| compound | space group | theory | remark | result |
|---|---|---|---|---|
| rock-salt NiO(100)/tetragonal LaCuOS(001) | - | r2SCAN+rVV10 | - | ideal work of separation (W_sep) 1.29 J m-2; shortest interfacial contact distance 2.08 Å; potential step due to the interface dipole -0.499 eV |
| trigonal Ti6O(10-10)/cubic PtAl(100) | - | r2SCAN+rVV10 | - | ideal work of separation (W_sep) 3.84 J m-2; shortest interfacial contact distance 2.57 Å; work function difference (Ti6O minus PtAl) -1.28 eV |
| P63/mmc Li3As(10-10) on Fd-3m Si(111), fit 3 | - | r2SCAN+rVV10 | - | shortest interfacial contact distance 2.40 Å |
| Ta3Nb | P4/mmm | r2SCAN+rVV10 | - | incompressibility 200 GPa |
| Ru(0001) on CaF2(110) (fluorite structure) | - | r2SCAN+rVV10 with HSE06 band edges | - | electron injection barrier 4.03 eV |
| tetragonal AgGaS2(110) deposited on chalcopyrite MgGeP2(110) | - | r2SCAN+rVV10 with HSE06 band edges | - | valence band offset ΔEv (positive if lower in MgGeP2) -0.400 eV; conduction band offset ΔEc (positive if lower in MgGeP2) -0.215 eV |
| cubic NaF(100) deposited on tetragonal SnF4(001) | - | r2SCAN+rVV10 with HSE06 band edges | - | valence band offset ΔEv (positive if lower in SnF4) 3.99 eV; conduction band offset ΔEc (positive if lower in SnF4) 7.29 eV |
| HfLa on Al2O3 | - | r2SCAN with HSE06 band edges | a learned potential made the glass; doubtful | hole injection barrier 4.95 eV |
| tetragonal Ta2B(001)/hexagonal InGaO3(11-20) | - | r2SCAN+rVV10 | this method failed a lab check: work of separation | ideal work of separation (W_sep) 3.29 J m-2 |
| P212121 KAs(001) on F-43m GaAs(110) | - | r2SCAN+rVV10 | - | ideal work of separation (W_sep) 0.275 J m-2; shortest interfacial contact distance 3.22 Å; potential step due to the interface dipole -1.90 eV |
| C15 YRh2(110)/rhombohedral Ga7Te10(01-12) | - | r2SCAN+rVV10 | - | shortest interfacial contact distance 2.45 Å; potential step due to the interface dipole -0.956 eV |
| orthorhombic InGaN2(100) [wurtzite (11-20)] deposited on cubic AlP(110) | - | r2SCAN+rVV10 with HSE06 band edges | - | valence band offset ΔEv (positive if lower in AlP) -0.605 eV; conduction band offset ΔEc (positive if lower in AlP) -1.28 eV |
| CdW on HfSiO4 | - | r2SCAN with HSE06 band edges | a learned potential made the glass; doubtful | hole injection barrier 4.81 eV |
| fcc Al(111)/trigonal AlPO4(0001) | - | r2SCAN+rVV10 | - | shortest interfacial contact distance 1.81 Å; potential step due to the interface dipole -2.30 eV |
| orthorhombic Ca2Si(011) deposited on cuprite Cu2O(110) | - | r2SCAN+rVV10 with HSE06 band edges | - | valence band offset ΔEv (positive if lower in Cu2O) 1.43 eV; conduction band offset ΔEc (positive if lower in Cu2O) 0.156 eV |
| tetragonal AlInP2(100) [zincblende (110)]/orthorhombic BaTiO3(010) | - | r2SCAN+rVV10 | - | ideal work of separation (W_sep) 1.66 J m-2; shortest interfacial contact distance 1.83 Å; potential step due to the interface dipole 2.29 eV |